InS (space group P63/mmc), at 1.5 GPa by LDA (VWN) (remark: doubtful: it includes the strain energy of another functional's geometry) => enthalpy relative to the C2/m phase 233.8 meV/atom
Se (space group Pbam), at 1 GPa by PBE (remark: doubtful) => enthalpy relative to the C2/m phase -20.70 meV/atom